Crystal & System & Functional & Remark & Result \\
\hline
Cl_S–V_S complex with both defects in the same S plane of free-standing monolayer 2H-MoS$_2$ & - & HSE06 & such sites, shapes and spins missed their lab check & total spin magnetization for charge state -1 2 μ_B; distance from Cl to the nearest Mo atom, charge state q = -1 2.46 Å; Cl Bader charge, charge state -1 -0.54 e \\
an O vacancy with 2 N in place of 2 O beside it near the interface of amorphous HfO2 on amorphous In3GaZn2O8 & 0.5 Å into the amorphous In3GaZn2O8 from interface 1 & HSE06 & one site in one model; the defect moves or rebonds away from this site & net spin magnetic moment in charge state +4 0.00 μ_B \\